1. ordered PbTe0.25S0.75 in No. 221: GGA-PBEsol (remark: doubtful: the cell and its end members may not have kept one structure) energy relative to the composition-weighted average of PbS and PbTe in their Fm-3m forms 76.00 meV per atom